DFT results

r2SCAN+rVV10 predicts that the reaction [C4H12NSi]* + Ru(acac)2(CO)2 → [C4H12NSi]Ru(acac)2(CO)* + CO (Ru(acac)2(CO)2 = bis(acetylacetonato)dicarbonylruthenium) at a full inhibitor layer of bis(dimethylamino)dimethylsilane (bound by SiMe2(NMe2)2 + H* → SiC4H12N* + C2H7N; 0.7 per nm²) on methylated a-SiO2 slab modeling SiOCH, bearing 2.8 Si-CH3 groups and 1.4 OH groups per nm² (cell footprint 1.45 nm²) (remark: one patch of a glass that a learned potential made; the slab may have a lower form) has a reacting Ru–N bond distance at the saddle point of 2.20 Å and a reacting Ru–C bond distance at the saddle point of 2.57 Å.
r2SCAN on r2SCAN+rVV10 geometries gives a surface O atom (bonded to H, and to Zr of the adsorbate; accepting an H bond from O, donating an H bond to O; 1.5 Å below the adsorbate-free surface's top heavy atom) beside the adsorbed product of the step O-Zr(NEtMe)3* + H2O → O-Zr(NEtMe)2(OH)* + HNEtMe (earlier: Zr(NEtMe)4 binds at O-H and loses NEtMe as HNEtMe) on amorphous InGaZnO4 with a surface OH density of 6.9 nm⁻² (coverage = 0.86/nm2) (remark: one small patch, and a learned potential made the glass; the surface is metastable, as it has a lower form; the product may have lower forms) a ground-state q_Bader(O) of -1.34 e and a Bader charge on core-ionised O, counting the hole's positive charge of -1.03 e.